Simulation summary

## V2Ir3Ga (P4/mmm)
r2SCAN results
formation energy: -0.54 eV/atom

## B2NP (#115)
LDA results
remark: doubtful: it includes the strain energy of another functional's geometry
formation energy: -0.62 eV/atom

## Sc2NiTl (#123)
PBEsol results
formation energy: -0.43 eV/atom

## BaCdTe2 (#119)
WC results
formation energy: -1.00 eV/atom

## NaLiNi2O4 (P-1)
WC results
remark: doubtful
formation energy: -1.38 eV/atom

## PdCu2Sn2 (#187)
SOGGA results
formation energy: -0.18 eV/atom

## Ba2MgF6 (#164)
mBEEF results
formation energy: -4.05 eV/atom

## SrCa3Cu2 (P4mm)
r2SCAN results
formation energy: 0.02 eV/atom

## SrSnH6 (Fm-3m)
HSE06 results
formation energy: 0.07 eV/atom

## HgCd2S2Se (#119)
PBEsol results
formation energy: -0.45 eV/atom

## CsScBiH (#156)
SG4 results
formation energy: -0.31 eV/atom

## Y3CuS6 (#2)
LDA results
formation energy: -1.71 eV/atom

## CaAg2Ga (#166)
PBEsol results
formation energy: -0.26 eV/atom

## BaBeSbH (#156)
r2SCAN+D4 results
formation energy: -0.77 eV/atom

## Sc2O2IBr (C2/m)
MACE-MPA-0+D3(BJ) (machine-learned potential) results
formation energy: -2.93 eV/atom

## CuSnBi (F-43m)
PBEsol results
formation energy: 0.07 eV/atom